La6PdCl11 (C2/m) / HSE06 / calculated direct gap E_g^dir: 0.53 eV
CuBr (No. 225) / HSE06 / calculated direct gap E_g^dir: 3.71 eV / calculated band gap including spin-orbit coupling: 1.96 eV [experiment: CuBr (γ, F-43m): band gap = 2.91 eV (298 K, direct); CuBr (γ, cubic, F-43m): band gap = 3.08 eV (direct, at low temperature)]
BaPtCl6 (No. 166) / HSE06 / calculated direct gap E_g^dir: 2.72 eV / calculated band gap including spin-orbit coupling: 2.74 eV / calculated spin-orbit-corrected direct band-gap energy: 2.74 eV
melilite-type Y2Be2SiO7 / HSE06 / calculated direct gap E_g^dir: 7.02 eV / calculated band gap including spin-orbit coupling: 7.00 eV
TlNpSnBr6 (No. 163) / r²SCAN+rVV10 / calculated direct gap E_g^dir: 1.88 eV / calculated band gap including spin-orbit coupling: 1.80 eV
ordered AlAs0.5P0.5 (No. 115) / GW (G0W0 from r²SCAN) / calculated direct gap E_g^dir: 2.50 eV / spectral weight of the quasiparticle peak at the VBM: 0.78 / Z(CBM): 0.80 / calculated band gap including spin-orbit coupling: 2.22 eV / calculated spin-orbit-corrected direct band-gap energy: 2.44 eV
LiHfRhSn (F-43m) / HSE06 / calculated direct gap E_g^dir: 2.30 eV / calculated band gap including spin-orbit coupling: 1.69 eV / calculated spin-orbit-corrected direct band-gap energy: 2.23 eV
LiPtRhO4 (No. 74) / HSE06 / calculated direct gap E_g^dir: 2.82 eV / calculated band gap including spin-orbit coupling: 2.90 eV / calculated spin-orbit-corrected direct band-gap energy: 2.90 eV
SrNb3O7N (Cm) / HSE06 / calculated direct gap E_g^dir: 3.00 eV / calculated band gap including spin-orbit coupling: 2.73 eV
LiCa2IO6 (P21/c) / HSE06 / calculated direct gap E_g^dir: 5.21 eV / calculated band gap including spin-orbit coupling: 5.03 eV / calculated spin-orbit-corrected direct band-gap energy: 5.22 eV
palmierite-type Ba3Nb2O8 (No. 166) / HSE06 / calculated direct gap E_g^dir: 6.23 eV / calculated band gap including spin-orbit coupling: 6.14 eV
LiCa2InCl6 (No. 146) / HSE06 / calculated direct gap E_g^dir: 4.32 eV / calculated band gap including spin-orbit coupling: 4.25 eV